| Compound | System | Method | Remark | Result |
|---|---|---|---|---|
| Al(acac)(CH3)2 adsorbed on Ni2Al3(10-11) with Al termination | acac: acetylacetonate | rev-vdW-DF2 | this method missed its lab check | adsorption energy (negative if bound) -2.73 eV; formation energy (against Al(s), CH4(g), H2O(g) and H2(g)) 1.95 eV |
| amorphous indium gallium zinc oxide with an atomic ratio of In:Ga:Zn = 2:3:1 | O atom (bonded to 1 In and 2 Ga at 1.85 to 2.16 Å), defect-free, quenched sample 7 | LAK on r²SCAN geometries | such values missed their lab check; a learned potential made the glass | quadrupole coupling C_Q of ¹⁷O 5.05 MHz |
| Ge(111), with one Br on each top Ge atom | etch step (*Ge)3GeBr + HCl(g) → (*Ge)2GeBrCl + *GeH (HCl breaking the Ge-Ge back bond), 1.25 nm² cell | r²SCAN+rVV10 | this method missed its lab check on barriers | activation barrier (from the adsorbed state) 3.31 eV; transition-state energy (relative to the separated reactants) 3.12 eV; reverse barrier 1.36 eV; overall barrier (largest rise from any state to a later one) 3.31 eV |
| cubic BN (F-43m) doped with Be on 6.25% of the B sites (5.3×10²¹ cm⁻³) | periodic array of neutral dopants, at the undoped r2SCAN lattice, no spin-orbit coupling | HSE06 on r²SCAN geometries | not checked against measurements | number of free holes per dopant 1; calculated band gap of the undoped host 5.787 eV |
| InP | As_In defect, net spin 0 μB at charge +2 and 1 μB at charge +1 | HSE06 + one-dimensional multiphonon theory | other routes probably dominate; such values missed their lab check badly, and real capture can be far faster | direct multiphonon capture cross-section at 300 K (hole capture at charge +1) 6.8e-20 cm²; direct multiphonon capture cross-section at 150 K (hole capture at charge +1) 5.3e-21 cm²; direct multiphonon capture cross-section at 450 K (hole capture at charge +1) 2.7e-19 cm²; direct multiphonon capture coefficient at 300 K (hole capture at charge +1) 9.6e-13 cm³/s; activation energy of the capture cross-section near 300 K (hole capture at charge +1) 0.10 eV |
| C2H6 adsorption complex on clean Ti(0001) | coverage 0.84 per nm², intact | rev-vdW-DF2 | the same calculation in r2SCAN+rVV10 missed its lab check; the program warned about an electronic state | adsorption energy (negative if bound) -0.34 eV |
| excess Rh atom in non-crystalline Ta2O5 | charge +3, mean over cells' lowest sites | DFT (r2SCAN) | this method missed its lab check; a learned potential made the glass | distance from Rh to its nearest atom 1.96 Å |
| amorphous indium gallium zinc oxide with an atomic ratio of In:Ga:Zn = 3:1:2 | O atom (bonded to 3 In and 1 Zn; 2.42 Å from the defect) at an O vacancy (charge +2; the missing O was bonded to 2 In and 1 Zn; nearest metals Zn at 2.2 Å, In at 2.6 Å, In at 2.6 Å, Zn at 2.9 Å and In at 3.1 Å) | DFT (r2SCAN) | not checked against measurements; a learned potential made the glass; without the cell's charged background, about 0.2 eV higher per unit of positive charge; with the core hole its sign may differ | initial-state O 1s binding-energy shift (relative to its element's mean in the defect-free film) 0.38 eV; initial-state O 1s binding-energy shift (relative to the same atom without the defect) 0.41 eV |